DFT results

With r²SCAN+rVV10, we obtain for a gain peak (mostly the O-H stretch of weakly hydrogen-bonded OH bonded to Si; the lower in wavenumber of 2 such) in the infrared difference spectrum (after less before, reacting groups only, field normal to the surface, 20 cm-1 line width) of the step O-H* + SiMe3Cl → O-SiMe2Cl* + CH4 on hydroxylated α-cristobalite SiO$_2$(101) (single silanols, 4.9 OH/nm²) (1.6 nm² surface cell) (remark: such values missed their lab check in r2SCAN+rVV10; the product may have lower forms) a band position (harmonic approximation) of 3711 cm⁻¹.

Calculations on dysprosium-doped wurtzite GaN (16.7% of cation sites) (cell and ions relaxed to zero stress, single Ga$_{40}$Dy$_8$N$_{48}$ SQS cell) with DFT-HSE06 (remark: not checked against measurements) yield a basal-plane static dielectric constant at fixed strain of 10.22 and an ε$_{33}$^S (static) of 12.09.

Calculations on H2 adsorbed on Si-terminated CoSi2(111) with rev-vdW-DF2 (remark: this method missed its lab check on binding energies) yield a Gibbs free energy change on adsorption (harmonic) at 200 °C and 10 Pa of 0.61 eV, a Gibbs free energy change on adsorption (harmonic) at 300 °C and 10 Pa of 0.74 eV and a Gibbs free energy change on adsorption (harmonic) at 400 °C and 10 Pa of 0.86 eV.

With r²SCAN + T-matrix, we obtain for Zn replacing Be (ZnBe) in wurtzite beryllia [P6$_3$mc, hexagonal] (charge-neutral) (remark: not checked against measurements) a phonon-scattering resonance frequency f$_{res}$ of 4.8 THz.